When a-In₀.₂Ge₀.₂₄Te₀.₅₆ is calculated with r2SCAN+rVV10 (remark: a learned potential made the glass), the specific heat capacity in the harmonic approximation at 100 K is 0.181 J/g·K, the specific heat capacity in the harmonic approximation at 150 K is 0.202 J/g·K, the specific heat capacity in the harmonic approximation at 200 K is 0.210 J/g·K, the specific heat capacity in the harmonic approximation at 250 K is 0.215 J/g·K, the specific heat capacity in the harmonic approximation at 300 K is 0.217 J/g·K and the specific heat capacity in the harmonic approximation at 400 K is 0.220 J/g·K.
When a-Si₀.₁₈As₀.₂₇Sb₀.₂₃Te₀.₃₂ is calculated with r2SCAN with HSE06's shift (remark: a learned potential made the glass; this method failed a lab check: Tauc gap, between like materials), the theoretical Tauc-plot optical bandgap is 0.699 eV.